First-principles data

HSE run on PbSe2 in I4/mcm, #140, erbium on the lead site, 1 in every 8 substituted finished: calculated largest Eg near the Fermi energy = 0.741 eV, calculated energy of the lowest unoccupied state relative to the highest occupied state = 0.000 eV, total magnetization of the cell = 4 Bohr magnetons, largest single-site spin moment (m_max) = 2.979 Bohr magnetons
HSE run on Al2InGa3As2Sb4 in C2 finished: ΔEf = 0.03 eV per atom
PET-MAD-S 1.6 (machine-learned potential) run on Mg4Au6InHg in P2/m, #10 finished: bulk elastic modulus = 84 GPa
HSE run on (0001)-oriented PtAu8Ag6 surface in R-3, #148, 11.6 Å thick finished: E_vac − EF = 4.83 eV